{"compound": "amorphous SiO2 between Pt(111) electrodes", "system": "Pt atom (bonded to 1 O at 2.17 Å and 8 Pt at 2.63 to 2.93 Å; in the electrode's outer plane) in a stack", "method": "PBEsol ΔSCF on r2SCAN geometries", "remark": "atoms' shifts narrowly missed their lab check; one small model of the interface; the stack has a lower, rebuilt form", "Pt 4f binding energy shift relative to the average peak position in the electrode interior [eV]": 0.00, "Pt 4f core-level shift in the initial-state approximation, referenced to the mean line inside the electrode [eV]": -0.09, "final-state relaxation contribution to the Pt 4f binding-energy shift with respect to the average line inside the electrode [eV]": 0.09}